We ran r2SCAN on Rh3La2Sb2 (I213, No. 199) and found that its mean atomic volume is 23.7 Å^3/atom.

When AlMgLa (P63mc, No. 186) is calculated with r2SCAN, the λ_dip (reflectance) is 650 nm and the R at the reflectance dip is 51 %.

When PtMg2O4 (Imma, No. 74) is calculated with r2SCAN, the NN Mg–O separation is 1.94 angstrom and the NN Pt–O separation is 2.03 angstrom.

We ran r2SCAN on Sr2MgPd4Ga3 (P-4m2) and found that its NN Pd–Ga separation is 2.53 angstrom, its NN Mg–Pd separation is 2.64 angstrom and its NN Sr–Pd separation is 3.33 angstrom.